Calculated properties

Au5 Bi1 Zn4 in P4/mmm, No. 123 | r2SCAN | volume: 17.4 Å³ per atom
ordered Ta1.5Nb0.5S3 in P6322, No. 182 | r2SCAN | volume: 18.4 Å³ per atom